Simulation summary

| Crystal | Space group | Method | Remark | Formation energy from the elements [eV per atom] |
|---|---|---|---|---|
| ZrPtS2Se2 | No. 164 | r²SCAN+SOC | doubtful: it includes the strain energy of another functional's geometry | -1.1 |
| Y2AuZn | No. 6 | r2SCAN meta-GGA | - | -0.7 |
| SnGe3Se2STe | Pm | r²SCAN+rVV10 | - | -0.2 |
| Cr2Fe | No. 63 | DFT-LDA | doubtful: it includes the strain energy of another functional's geometry | 0.1 |
| Ag2Zn4AlSi | No. 187 | r2SCAN meta-GGA | - | 0.2 |
| Ba2LaBiO6 | No. 225 | r²SCAN+rVV10 | - | -2.6 |
| Ga2ZnGeN4 | I-4 | r²SCAN+D3(BJ)-ATM | - | -0.5 |
| CsVN2 | No. 227 | optB88-vdW | - | -1.3 |